First-principles data

[PBE+D3] B1 LaAs (remark: doubtful): D(E) averaged from about 0.2 eV below to about 0.2 eV above EF = 0.115 states/eV per atom
[WC] diamond cubic Sn, under 0.5 GPa: D(E) averaged from about 0.2 eV below to about 0.2 eV above EF = 0.064 states/eV per atom
[r2SCAN] hexagonal TaNb2CN2 in P-6m2: D(E) averaged from about 0.2 eV below to about 0.2 eV above EF = 0.382 states/eV per atom
[LDA] orthorhombic Ti2WGe6 in C222, (001) biaxial strain, ε = +1.5%: D(E) averaged from about 0.2 eV below to about 0.2 eV above EF = 0.327 states/eV per atom